Simulation summary

LiBiSeTe [Pmn21], (100) surface, 6.7 Å film / optB88-vdW / ionization energy: 5.04 eV
CdZnSe2 [No. 156], (11-20)-oriented surface, 6.2 Å film / DFT-PBEsol / ionization energy: 5.85 eV
InGa2SbAs2 [No. 156], (11-20)-oriented surface, 8.6 Å film / AM05 / ionization energy: 4.73 eV
Ta2O5 [No. 65], (010)-oriented surface, 19.5 Å film / DFT-r2SCAN / ionization energy: 5.87 eV
CaPbS2 [R-3m], (11-20) surface, 6.1 Å film / HSE06@PBE / ionization energy: 4.25 eV
Cd3F2Br4 [I4/mmm], (100) surface, 11.9 Å film / DFT (LDA) / ionization energy: 6.90 eV
InSb, (110)-oriented surface, 11.5 Å film / DFT-PBE / ionization energy: 4.49 eV; vs lab value: ionisation energy = 4.77 eV (single crystal, (110) face, 300 K, p-type, 5e14 cm-3, photoelectric emission)
ScGaN2 [No. 31], (100)-oriented surface, 10.0 Å film / DFT-PBEsol / ionization energy: 4.54 eV
In2GaSe2S [No. 8], nanosheet, 2 layers / PBE+D3(BJ) (remark: doubtful) / ionization energy: 5.59 eV
rutile-type SiO2, (001)-oriented surface, 4.0 Å film / PBE+D3(BJ) / ionization energy: 7.01 eV; vs lab value: SiO2 (amorphous): ionisation energy = 9.4 eV
Sb4SSe3Te2 [Cm], sheet, 1 layer / r2SCAN+D3(BJ) (remark: doubtful) / ionization energy: 5.76 eV
HfSiO4 [I-4m2], (100) surface, 7.5 Å film / HSE06@PBE / ionization energy: 7.27 eV